Calculated properties

Task: estimate the PBEsol ΔSCF on r²SCAN+rVV10 geometries result for a surface Ta atom (bonded to 10 Ta, and to C of the adsorbate; level with the adsorbate-free surface's top heavy atom) beside the adsorbed product of the step Et* → CH2=CH2* + H* (earlier: Et is adsorbed alone) on bare Ta(110) (coverage 0.81 per nm²) (remark: the product may have lower forms).
Answer: Ta 4f7/2 core-level binding energy (CLBE, Fermi-level reference, aligned to one measured peak) 21.96 eV and Ta 4f7/2 chemical shift referenced to the substrate's own Ta 4f7/2 line 0.39 eV

Q: What does PBEsol ΔSCF on r²SCAN+rVV10 geometries give for a surface Ta atom (bonded to 5 N, and to N of the adsorbate; 0.5 Å below the adsorbate-free surface's top heavy atom; one of 3 alike) beside intact adsorbed Hf(NMe2)4 on bare cubic TaN(100), distorted (coverage 0.65 per nm²) (remark: its lab check passed, but had no case like this; the thin slab distorts; the surface is metastable, as it has a lower form; the slab is probably too thin, so it may be 0.4 eV off; its calibration, in a metal, may not carry over)?
A: The Ta 4f7/2 core-level binding energy (CLBE, Fermi-level reference, aligned to one measured peak) is 23.74 eV.